DFT results

| crystal | symmetry | theory | mean atomic volume [Å³ per atom] |
|---|---|---|---|
| LaRhP | I4_1md, No. 109 | r2SCAN+SOC | 20.6 |
| NbIrPb | F-43m, No. 216 | MS2 | 20.4 |
| TaV5CrGa | Pmm2, No. 25 | MACE-MPA-0 (machine-learned potential) | 13.9 |
| Sr5AgO6 | C2/m | DFT-r2SCAN | 16.5 |